Computed values

| Compound | Space group | Functional | Sulfur K-edge XANES linear dichroic signal [Mb] | BSE core-exciton binding energy of the first S K-edge peak [eV] |
|---|---|---|---|---|
| BF$_7$S | Cmc2$_1$ | BSE on r2SCAN | 2.12 | 7.9 |